Calculated properties

With DFT (r2SCAN), we obtain for monoclinic Ge2MoO8Zn (P2, no. 3) a formation energy of -1.82 eV/atom.
With r2SCAN+rVV10, we obtain for orthorhombic Cu2O4Ta (Pnma, no. 62) a formation energy of -1.86 eV/atom.